Within HSE06 hybrid DFT, O on P's site next to S on P's site in zinc-blende GaP [F-43m] (charge +1, spin 1/2, about Cs symmetry, nucleus: Ga with 2 P at 2.37 Å and 1 S at 2.46 Å, with the most spin) (remark: this charge is never the stable one; the isotropic part lacks core polarization) is found to have an isotropic ⁶⁹Ga hyperfine coupling a of 2661 MHz and an axial ⁶⁹Ga hyperfine coupling b (A∥ = a + 2b) of 78.7 MHz.